Computed values

1. ScTeS (Cmcm), I substituting for Te, 1 in 12: hybrid DFT (HSE06) density of states within about 0.4 eV of the Fermi energy 0.227 states/eV per atom
2. Y2Cu2Te (P-6m2), Co_{Cu} (site 2 of 2), 1 in 12: DFT (LDA) density of states within about 0.4 eV of the Fermi energy 0.642 states/eV per atom
3. La5Ni5Cu2 (C2/m), Sr_{La} (11-fold site), 1 in 15: r2SCAN+SOC density of states within about 0.4 eV of the Fermi energy 0.658 states/eV per atom
4. Cs2LiCdF6 (Fm-3m): DFT-PBEsol (remark: doubtful) density of states within about 0.4 eV of the Fermi energy 0.959 states/eV per atom
5. Ti5Te4 (I4/m), Cr substituting for Ti (12-fold site), 1 in 15: DFT-PBEsol density of states within about 0.4 eV of the Fermi energy 0.776 states/eV per atom
6. Nb2WGe6 (C222): AM05 density of states within about 0.4 eV of the Fermi energy 0.356 states/eV per atom
7. Ca6MgGa (C2/m), Al_{Ga}, 1 in 4: hybrid DFT (HSE06) density of states within about 0.4 eV of the Fermi energy 0.635 states/eV per atom
8. Mg5Y (R32): r2SCAN-L density of states within about 0.4 eV of the Fermi energy 0.600 states/eV per atom